{"compound": "CoSi2", "space_group": "Fm-3m", "system": "He bound to the Si vacancy, He with 7 Si and 6 Co neighbors", "method": "r²SCAN", "remark": "not checked against measurements; a site further from the vacancy may bind it more", "E_b of interstitial He to the vacancy (no ZPE, E_b > 0 for attraction) [eV]": 0.01, "ZPE-corrected binding energy of interstitial helium to the vacancy (positive for attraction) [eV]": 0.02}